First-principles data

Within r2SCAN, V7Sn (space group Im-3m) is found to have a density of 6.85 g/cm³, a cohesive energy of 4.51 eV/atom and a states at Fermi level of 1.143 per eV per atom.
Within r2SCAN+U, MnTcO₃ (space group R3c) is found to have a largest atomic moment of 4.11 μB, a magnetisation of 0.00 T and a lead of parallel spins over the best other order of -166 meV per magnetic atom.
Within r2SCAN, GaAlO₃ (space group R32) is found to have a net magnetic moment of 0.0 μB/atom.
Within r2SCAN+rVV10, Fe2AlSb (space group P4mm) is found to have a volume of 16 Å³/atom.
Within r2SCAN, the MnFeB(101) surface (space group Cmcm) is found to have a work function of 4.7 eV.
Within r2SCAN, the LiSr₂HgSnBi(01-12) surface (space group P3m1) is found to have a surface energy of 0.6 J/m2.
Cu₃VO₃ (space group P-31m) was studied in r2SCAN+U, where its formation energy equals -1.2 eV/atom.
Within r2SCAN, TiRuO₄ (space group P2₁/c) is found to have a formation energy of -2.2 eV/atom.
Ba₃Zn₃Bi₄ (space group R-3m) was studied in r2SCAN, where its net magnetic moment equals 0.0 μB/atom.
The (230) surface of Mg3MoN4 (space group Pmn21) was studied in r2SCAN, where its surface energy equals 1.3 J/m2.
Within r2SCAN+rVV10, Si₂Sb₂Te (space group P2/c) is found to have a volume of 28 Å³/atom.
ordered Hf₁₁In₆.₅Ga₃.₅ (space group I4mm) was studied in r2SCAN, where its volume equals 21 Å³/atom.
Within r2SCAN, YNb3O6 (space group Immm) is found to have a bulk modulus of 193 GPa.
V2Mo (space group I4/mmm) was studied in r2SCAN, where its volume equals 14 Å³/atom.
BaYCuO₃ (space group Pbcm) was studied in r2SCAN, where its calculated band gap equals 2.4 eV.
Within r2SCAN+rVV10, Ni₂CuC₂ (space group R-3m) is found to have a volume of 9 Å³/atom.